Calculated properties

Ag2ZnO2 (P2_1/c, monoclinic), under biaxial strain of -1% in the (100) plane / PBE / volume per atom: 14.9 Å³ per atom
Cs2SeBr6 (Fm-3m), +1.2% uniaxial strain along [111] / MACE-MPA-0+D3(BJ) (machine-learned potential) / volume per atom: 35.3 Å³ per atom